gas-phase dissociative electron attachment e⁻ + PMe2(SiMe3) → PMe(SiMe3)⁻ + CH3 by ωB97M-V//ωB97X-D3(BJ) (remark: not checked against measurements) -> thermochemical threshold at 0 K 1.73 eV
zinc monoselenide, Fe in an interstitial position, q = +1, S = 3/2, without phonon–carrier scattering, n_def = 1×10²⁰ cm⁻³ by PBEsol (partly with r2SCAN force constants) + T-matrix and Boltzmann transport (remark: the same calculation in r2SCAN missed its lab check on dopants that give free carriers; the defect's scattering is probably a little low; leaves out scattering by the defect's spin or reorientation) -> κ_lat(200 K) 17.3 W m⁻¹ K⁻¹, κ_lat(400 K) 9.33 W m⁻¹ K⁻¹, κ_lat(600 K) 6.22 W m⁻¹ K⁻¹
α-Ga2O3 in R-3c, Ce on Ga's site by DD-RSH-CAM (remark: less sure for a partly filled d or f shell; the carriers may be the host's own; a charge may not be stable; the host's gap may be too wide; not checked against measurements) -> charge-state transition level (+1/+2) referenced to the VBM 1.26 eV, charge-state transition level (+1/+2) under the CBM 4.63 eV
β-Si3N4 (0001) with surface densities of 6.0 nm⁻² for NH2 and 6.0 nm⁻² for NH, C atom (in a molecule with no bond to the surface; bonded to H, 2 C and Ru; one of 5 alike) of intact adsorbed (2,4-dimethylpentadienyl)(ethylcyclopentadienyl)ruthenium, coverage = 0.67/nm2 by PBEsol ΔSCF on r2SCAN+rVV10 geometries (remark: its lab check passed, but had no case like this) -> BE(C 1s) relative to E_vac of the surface prior to adsorption (single-line experimental calibration) 289.40 eV
GaSb (F-43m) with O on 6.25% of the Sb sites (1.1×10²¹ cm⁻³), periodic array of neutral dopants, at the undoped r2SCAN+rVV10 lattice, site symmetry 3m, no spin-orbit coupling by TASK on r2SCAN geometries (remark: not checked against measurements; another form is close in energy, and other methods may prefer it; its carriers are neither clearly free nor bound) -> doping-induced valence band edge shift (aligned at the host cores) -0.219 eV, spectral weight retained by the valence band edge 75 %, O contribution to the valence band maximum 1.6 %
V_In–3H complex near the interface of a-HfO2 on a-In2O3, 3.0 Å from interface 1 on the amorphous In2O3 side by DFT (r2SCAN) (remark: one site in one model; the glass itself may hold the carrier; includes a wider rearrangement of the stack; an unsure charge correction; the same calculation in HSE06 missed its lab check) -> thermodynamic transition level ε(+6/+2) relative to the valence band maximum of amorphous In2O3 0.45 eV
indium gallium oxide (amorphous, 3 In per 1 Ga), O atom (bonded to 3 In and 1 Ga; 3.05 Å from the defect) at interstitial H (charge +1; as a hydroxyl; nearest metals In at 2.5 Å, In at 2.7 Å, In at 2.9 Å, In at 3.0 Å and In at 3.1 Å) by LAK on r2SCAN geometries (remark: such values missed their lab check; a learned potential made the glass) -> C_Q(¹⁷O) 2.62 MHz
the reaction Cu(hfac)(vtms)* → Cu(hfac)* + vtms* on Al/Cu-terminated η2-CuAl(001) (axes b < c < a), hfac: hexafluoroacetylacetonate, vtms: vinyltrimethylsilane, SiC5H12 by r2SCAN+rVV10//rev-vdW-DF2 (remark: this method puts whole depositions too far uphill) -> energy of reaction with all species adsorbed separately -0.49 eV